Simulation summary

Within rev-vdW-DF2, ordered GaTe0.5S0.5 [P6_3mc] is found to have an enthalpy of formation of -0.46 eV per atom.

Hf2Ta2WRu [Pmm2] (2 + 2 superlattice) was studied in MACE-MPA-0 (machine-learned potential), where its enthalpy of formation equals -0.18 eV per atom.